Computed values

L21 Fe<sub>2</sub>VSn / r2SCAN+rVV10 (remark: in its own antiferromagnetic order) / magnetic moment 0.00 μB per atom
orthorhombic VIr / revTPSS / magnetic moment 0.00 μB per atom